{"formula": "HfZrO4", "sg": "Pc", "case": "Al substitutional on Hf next to a F substitutional on O (Al_Hf–F_O), polar orthorhombic phase, Hf and Zr in alternate (001) planes, charge -1, spin 1/2, on the O site with 2 Hf and 1 Zr at a mean 2.11 Å, about C1 symmetry, nucleus: Zr with 6 O at 2.05 to 2.25 Å and 1 F at 2.56 Å, with the most spin", "xc": "DD-PBE0 on HSE06 geometries", "net spin on the atom (in its Voronoi cell) [electrons]": 0.479}
{"formula": "bixbyite In2O3", "sg": "Ia-3", "case": "Hf on In's site next to interstitial O, charge 0, spin 1/2, on the In site with 6 O at a mean 2.19 Å, about C1 symmetry, nucleus: O with 1 Hf at 2.07 Å, 1 O at 2.09 Å and 2 In at 2.09 to 2.19 Å, 2.09 Å from the atom with the most spin", "xc": "r²SCAN on HSE06 geometries", "remark": "this charge is never the stable one; in a test radical the isotropic part was over 25% off the all-electron value", "isotropic ¹⁷O hyperfine coupling a [MHz]": -91.6, "axial ¹⁷O hyperfine coupling b (A∥ = a + 2b) [MHz]": -64.3}